Calculated properties

At the r²SCAN+SOC level, V4W (R-3m) shows a D(E) averaged from about 0.2 eV below to about 0.2 eV above E_F of 1.371 states/eV per atom.